Computed values

Lu2O3(110) [Ia-3]/Nb(110) [Im-3m] by r2SCAN+rVV10 (remark: carriers leaked into the film; an idealized interface; this method failed its lab check) -> relaxed-ion A/C of the interface -0.3 m²/F, extra SiO₂-equivalent thickness with electronic and lattice screening -0.1 Å